DFT-HSE06 run on N_O near the a-Al2O3/a-InGaZnO4 interface, site in the amorphous InGaZnO4 film, 1.8 Å off interface 2, bonds to 2 indium and 2 zinc (remark: one site in one model) finished: net spin magnetic moment in charge state -1 = 0.00 μB, N–Zn bond length, the shortest bond of the N atom, in charge state -1 = 1.892 Å, IAO partial charge on N (charge state -1) = -1.32 e
B3LYP-D4/C-PCM run on intermediate in the aqueous cleavage of the Si-N bond of Si(CH3)(OH)2-NHSiH3 (a cluster model of SiCN) by two HF, 3 further explicit waters, etchant at 1 mol/L, its parts already together, associative path; at this point: adduct finished: distance between the central Si and the leaving N = 2.076 Å, d(Si–F) of the new bond = 1.711 Å, new bond–leaving group bond angle = 174 degrees
DFT-r2SCAN run on W [Im-3m], ordered alloy formed by replacing 1 out of every 16 W atoms with Nb, uncharged W15Nb ordered cell, symmetry Pm-3m, pulled along [100] under uniaxial stress finished: relative change in volume ΔV/V_0 under 15% tensile strain = 5.3 %, relative change in volume ΔV/V_0 under 17.5% tensile strain = 5.7 %, relative change in volume ΔV/V_0 under 18.8% tensile strain = 5.9 %, relative change in volume ΔV/V_0 under 20% tensile strain = 5.9 %
DD-r2SCAN run on rutile SnO2 [P42/mnm], Ag incorporated on the Sn sublattice, total spin moment of 0 μB in the +1 charge state and 1 μB in the 0 charge state finished: E(+/0) - E_VBM = 1.24 eV, donor ionization energy (+/0) = 2.75 eV
optB88-vdW//rev-vdW-DF2 run on SiI3N(CH3)2 adsorbed on Si-terminated HfSi(210) (axes b < c < a) (remark: the same calculation in rev-vdW-DF2 missed its lab check; an adsorbate has partly split; some starts fell apart, so it may be short-lived) finished: ΔE_ads (negative for stable adsorption) = -2.58 eV, formation energy with gas-phase CH4, NH3, SiH4, HI and H2 molecules as reference = -3.34 eV
PBE0-D3(BJ) on r2SCAN+rVV10 geometries run on amorphous GeS2, reaction S-S + H2 → S-H + H-S of one molecule with one S-S bond, at one 2.05 Å bond picked for a low transition state and as typical, with the attacked S bonded to 1 S and 1 Ge, and the leaving S to 1 S and 1 Ge at an angle of 100° to the bond (remark: barely checked against measurements; a learned potential made the glass; other bonds change too; probably about 0.2 eV too low, to judge by coupled cluster on molecules) finished: E_act with respect to the molecule's most favorable state next to the bond = 2.08 eV
HSE06 on r2SCAN geometries run on amorphous Ga-Zn-O with Ga:Zn = 1:1, O atom (bonded to 4 Zn; 3.96 Å from the defect) at an O vacancy (charge +2; the missing O was bonded to 4 Zn; nearest metals Zn at 1.8 Å, Zn at 2.1 Å, Zn at 2.4 Å, Zn at 2.5 Å and Ga at 3.0 Å) (remark: such values missed their lab check; a learned potential made the glass) finished: C_Q(¹⁷O) = 3.22 MHz
DFT-HSE06 run on substitutional N on an O site with added H near the amorphous Al2O3/amorphous InGa3Zn2O8 interface, depth in a-InGa3Zn2O8 = 0.2 Å, relative to interface 1 (remark: one site in one model; includes a wider rearrangement of the stack; an unsure charge correction; the passivant doesn't stay bonded at the defect; its depth differs with its charge; not checked against measurements) finished: binding energy (positive if bound) relative to interstitial H 5.5 Å into the amorphous InGa3Zn2O8, Fermi level at mid-gap of amorphous InGa3Zn2O8 = 0.25 eV
rev-vdW-DF2 run on clean monoclinic ZrO2(-111), ordered monolayer of the phosphonic acid C11H23O3P (R-PO(OH)2 → RPO3H* + H*, R = undec-10-enyl, H* on a surface anion), grafting density 4.51 molecules/nm², 2 per simulation cell (remark: this kind of calculation missed its lab check; such tilts were far too large; a proton has passed between the heads, so the equation gives their average form) finished: average chain tilt angle with respect to the surface normal = 15 degrees
DFT-r2SCAN run on MoP [P-6m2], Ag incorporated on the Mo sublattice finished: Bader charge on Ag = 0.23 e, atomic magnetic moment of silver = 0 μB, relaxation volume ΔV_rel = 6.3 Å^3, d_min(Ag-P) = 2.55 Å, d_min(Ag-Mo) = 3.19 Å
binary-encounter-Bethe (BEB) theory on G0W0 levels//ωB97X-D3(BJ) run on gaseous Mg(iPr)2, name: diisopropylmagnesium (remark: not checked against measurements) finished: total electron-impact ionization cross section at 8 eV = 0.0390 Å², total electron-impact ionization cross section at 10 eV = 0.713 Å², total electron-impact ionization cross section at 12 eV = 1.69 Å², total electron-impact ionization cross section at 15 eV = 4.32 Å², total electron-impact ionization cross section at 20 eV = 9.59 Å², total electron-impact ionization cross section at 30 eV = 16.6 Å²
HSE06-D3(BJ)//r2SCAN+rVV10 run on Si(111), with one OH on each top Si atom, reaction O-H* + Ti(NMe2)4 → O-Ti(NMe2)3* + HNMe2 (first ligand exchange), simulation cell of area 1.15 nm² (remark: not checked against measurements) finished: adsorption energy E_ads of the reactant (negative = exothermic) = -0.78 eV, ΔE_rxn (separated reactants → separated products) = -1.34 eV, final-state energy with the by-product desorbed, referenced to the isolated reactants (best site found) = -1.48 eV, ΔE_rxn from separated reactants to products still adsorbed on the surface = -1.71 eV, energy cost of releasing the product molecule from the surface into the gas phase = 0.37 eV